DFT results

With LDA, we obtain for a (112̄0)-oriented trigonal Zr₄CN₃ surface in P3̄m1 (d_slab = 8.0 Å) a density of states within about 0.2 eV of the Fermi level of 0.602 states/eV per atom.